AgMnPdO4 in Imma, no. 74 was studied in r²SCAN+U, where its average partial charge on silver by Bader partitioning equals 0.76 e, its average partial charge on manganese by Bader partitioning equals 1.80 e, its average partial charge on palladium by Bader partitioning equals 1.43 e and its average partial charge on oxygen by Bader partitioning equals -1.00 e.

GdOs2Al2B in P4/mmm, no. 123 was studied in r²SCAN, where its average partial charge on gadolinium by Bader partitioning equals 1.61 e, its average partial charge on osmium by Bader partitioning equals -1.81 e, its average partial charge on aluminum by Bader partitioning equals 1.20 e and its average partial charge on boron by Bader partitioning equals -0.39 e.